DFT results

Compound & Space group & Theory & Extinction ratio of the wire grid at 365 nm [dB] \\
\hline
MnCoSi$_{4}$ & Cmce & Meep, on r²SCAN with the gap of HSE06 & 55.2 \\